Computed values

At the HISS level, the (11-20) face of Co2NiAl3 intermetallic (P3m1, No. 156) (8.1 Å thick film) (remark: doubtful: it includes the strain energy of another functional's geometry) shows a surface energy σ of 1.4 J/m2.

At the r2SCAN+rVV10+SOC level, ordered Ta0.5Nb0.5Pt2Al5 (Cmmm, No. 65) shows an E_f of -0.6 eV per atom.

At the DFT-PBEsol level, SnS2 (I41/amd) shows a lattice constant a of 7.319 Å and a unit-cell parameter c of 10.34 Å.

At the rVV10 level, NiNb2S4Se2 (C2/m, No. 12) shows a density of states N(E) averaged over approximately E_F ± 0.4 eV of 0.209 states/eV per atom.

According to PET-OMat-S (machine-learned potential), phosphorus incorporated on the boron sublattice (PB) in cubic BAs (F-43m, No. 216) (1 in every 27 substituted) has a substitutional energy of 2.1 eV.

According to MEAM (force field), MnFe3Co10 intermetallic (Pm, No. 6) has an average volume per atom of 11 Å3/atom.

According to r2SCAN+rVV10, Cr3Pt5 (Cmmm) has a total magnetic moment per atom of 1.3 μB per atom.

At the DFT-r2SCAN level, the (1 1 0) face of Nb5Mo4 intermetallic (I4/mmm, No. 139) (20.4 Å thick film) shows an average distance from each atom to its closest neighbor of 2.744 Å, a slab thickness between the outermost nuclei of 18.17 Å and a shortest nearest-neighbor distance of 2.714 Å.

At the DFT-PBEsol level, the scandium niobium boride ScNb2B4 (Immm, No. 71) shows a Debye characteristic temperature from elastic data of 886.6 K.

At the TASK level, a freestanding sheet of ordered SnS0.5Se1.5 (Cm, No. 8) (layer number N = 1) (remark: doubtful) shows a conduction band minimum below the vacuum level of 4.8 eV.

At the DFT (LDA) level, the (1 0 0) face of barium copper phosphide BaCu8P4 (P-1, No. 2) (15.1 Å thick film) (remark: doubtful: it includes the strain energy of another functional's geometry) shows a surface energy σ of 1.4 J/m2.

According to r2SCAN+rVV10+SOC, ordered Ca2NBr0.5I0.5 (R-3m, No. 166) has a directional harmonic mean hole mass ⟨1/m_h*⟩⁻¹ of 0.540 m₀.

At the DFT-PBEsol level, scandium incorporated on the niobium sublattice (ScNb) in NbW5Mo2 intermetallic (I4/mmm, No. 139) (1 in every 4 substituted) shows a substitutional energy of 0.7 eV.

According to DFT-HSE06, the (1 0 0) face of Pb7S5Se2 (P-1, No. 2) (8.2 Å thick film) has an ionization potential (IP) of 5.1 eV.

According to r2SCAN+SOC, lead incorporated on the tin sublattice (PbSn) in Y6NiSn2 intermetallic (P-62m, No. 189) (1 in every 6 substituted) has a density of states N(E) averaged over approximately E_F ± 0.4 eV of 1.230 states/eV per atom.

At the DFT-PBEsol level, RuAg6Ir2 intermetallic (Immm, No. 71) shows an average volume per atom of 16 Å3/atom.

At the DFT-r2SCAN level, gold incorporated on the zinc sublattice (AuZn) in magnesium copper zinc phosphide Mg3Cu2Zn2P4 (P-3m1, No. 164) (1 in every 8 substituted) shows a lattice constant a of 3.908 Å, a unit-cell parameter c of 13.53 Å, a mean distance between the dopant and its 7 nearest neighbours of 2.617 Å and a relative change in mean atomic volume of -0.050 %.

According to DFT-r2SCAN, tin incorporated on the magnesium sublattice (SnMg) in Mg2LaPt2 intermetallic (P2/m, No. 10) (1 in every 12 substituted) has a lattice constant a of 4.239 Å, a lattice constant b of 4.295 Å, a unit-cell parameter c of 5.873 Å, a mean distance between the dopant and its 8 nearest neighbours of 2.879 Å and a relative change in mean atomic volume of 0.603 %.

At the HISS level, a freestanding sheet of tin hafnium fluoride Sn2HfF8 shows an ionization potential (IP) of 7.6 eV.

According to HSEsol, the (0 1 0) face of Ca2AlGeAs (P21/m, No. 11) (12.7 Å thick film) has a conduction band minimum below the vacuum level of 3.0 eV.

At the DFT (LDA) level, ZrCuGa intermetallic (P-6m2, No. 187) (remark: doubtful: it includes the strain energy of another functional's geometry) shows an E_f of -0.5 eV per atom.

At the HSE12s level, a freestanding sheet of Sb3Se4 (R-3m, No. 166) (layer number N = 1) shows a density of states N(E) averaged over approximately E_F ± 0.2 eV of 0.350 states/eV per atom.

At the DFT-PBEsol level, TiNb2SiGe5 (C2, No. 5) shows an average volume per atom of 15 Å3/atom.

At the DFT-PBEsol level, a neutral titanium-on-aluminum antisite defect (TiAl) (site 1 of 3) in Y2TiPt3Al4 intermetallic (P-4m2, No. 115) (30-atom host supercell) shows a density of states N(E) averaged over approximately E_F ± 0.4 eV of 0.713 states/eV per atom.

At the HISS level, the (11-20) face of yttrium manganese carbide YMnC2 (P63/mmc, No. 194) (8.4 Å thick film) shows a computed band gap of 0.0 eV.

At the PBEsol+DMFT level, ZrTi2WN2 (Amm2) shows a largest paramagnetic-state d-shell local moment at long times of 0.079 μB, a largest instantaneous d-electron local moment of 1.526 μB and a m*/m_band of 1.074.

According to DFT-HSE06, Cd4Zn4SeO7 (Cm) (middle pair) has a computed max. energy gap near E_F of 0.221 eV and a computed gap between the highest occupied and lowest unoccupied levels of 0.221 eV.

At the r2SCAN+D3(BJ) level, a sheet of V2Sn3S10 (C2/m) (2 layers) shows an ionization potential (IP) of 6.5 eV.

According to DFT-r2SCAN, Co7ReFe8 intermetallic (Fd-3m, No. 227) (two solute atoms far from each other) has a density of states N(E) averaged over approximately E_F ± 0.4 eV of 0.465 states/eV per atom, a near-E_F spin polarization of -27.19 %, a total spin magnetic moment of the cell of 73.57 μB and a largest on-site spin moment of 3.145 μB.

According to r2SCAN+D3(BJ), a neutral ruthenium vacancy (VRu) in lanthanum bismuth ruthenium oxide LaBiRu2O6 (Imm2, No. 44) (30-atom host supercell) has a density of states N(E) averaged over approximately E_F ± 0.4 eV of 0.315 states/eV per atom, a near-E_F spin polarization of -83.68 %, a total spin magnetic moment of the cell of 7.999 μB and a largest on-site spin moment of 1.087 μB.

At the DFT-HSE06 level, the (10-10) surface of NbMoCo4 (P-3m1) (8.1 Å film) (remark: doubtful) shows a largest on-site spin moment of 2.070 μB.

According to HISS, magnesium incorporated on the titanium sublattice (MgTi) in C54-TiSi2 (1 in every 12 substituted) has a density of states N(E) averaged over approximately E_F ± 0.4 eV of 0.280 states/eV per atom.